DFT results

crystal & space group & case & functional & remark & result \\
\hline
ZrIr$_2$Ga & I4/mmm & - & PBEsol & - & density of states N(E) averaged over approximately E$_F$ ± 0.2 eV 0.258 states/eV per atom; mean Fermi speed 8.068 10⁵ m/s; Hill shear modulus 80.68 GPa; Hill-averaged Young's modulus 216.8 GPa; second-order elastic constant C$_{11}$ 285.1 GPa; second-order elastic constant C$_{12}$ 207.1 GPa \\
CoPtF$_6$ & R-3 & (10-10) biaxial strain, ε$_∥$ = +1.6%, ε$_⊥$ = 0 & r2SCAN & - & lowest zone-centre optic mode frequency (negative when imaginary) 134.2 cm-1 \\
Y$_3$SeS$_2$ & P-3m1 & - & PBEsol & without LO-TO splitting & highest-frequency Γ mode without LO–TO splitting 301 cm-1 \\
chalcopyrite ZnSnAs$_2$ & - & biaxially strained by +0.5% in the (001) plane & r2SCAN & without LO-TO splitting & highest-frequency Γ mode without LO–TO splitting 233 cm-1 \\
Ag$_4$TiTe$_4$ & I-42m & - & PBEsol & - & Debye characteristic temperature from elastic data 168.4 K \\
TaNi$_2$Al$_3$ & P4/mmm & - & MS2 & - & calculated bandgap energy 0.00 eV \\
Ba$_2$TaO$_4$ & I4/mmm & at 6 gigapascals & HSE06 & - & atomic volume 15.2 Å³ per atom \\
Zr2TiFe3 & R-3m & - & r2SCAN & doubtful & formation enthalpy -0.16 eV atom⁻¹ \\
YFe$_2$SiP & I4mm & - & SevenNet-l3i5 (machine-learned potential) & - & formation enthalpy -0.89 eV atom⁻¹ \\
TaMoAs$_2$ & Imm2 & biaxially strained by +1% in the (100) plane & PET-OMAD-S (machine-learned potential) & - & atomic volume 16.6 Å³ per atom \\
Ba4Hg2BiAsSb2 & Pm & - & HSE06 & - & atomic volume 36.8 Å³ per atom \\
HfNi$_2$Si$_2$ & Fmmm & - & LDA & - & density of states N(E) averaged over approximately E$_F$ ± 0.4 eV 0.540 states/eV per atom \\